First-principles data

Crystal, Method, Valence offset (film less substrate) [eV], Conduction offset (film less substrate) [eV]
"LuNbO4 (22-1)/Si (111), lattice match 2", r2SCAN+rVV10 with HSE06 band edges, -4.37, -0.281